Calculated properties

r2SCAN+rVV10 run on Zn_5/α-cristobalite SiO2(101) with 4.9 single Si–OH groups per nm², minimum-energy surface-parallel geometry (remark: the flat form isn't level) finished: minimum intra-cluster Zn-Zn bond length = 2.62 angstrom, d_min to surface H = 2.70 angstrom, Σq_Bader over the cluster atoms = 0.15 e, net Hirshfeld spin moment of the cluster = 0.0 μ_B, binding energy of the cluster to the surface, relative to the free cluster in the same frozen geometry (positive if bound) = 0.79 eV
r2SCAN+rVV10 run on supported Zn_3 cluster on 1L SnS2 (1T polytype), minimum-energy piled-up or vertical arrangement finished: minimum intra-cluster Zn-Zn bond length = 2.37 angstrom, d_min to surface S = 2.37 angstrom, Σq_Bader over the cluster atoms = 1.20 e, net Hirshfeld spin moment of the cluster = 0.0 μ_B, binding energy of the cluster to the surface, relative to the free cluster in the same frozen geometry (positive if bound) = 2.61 eV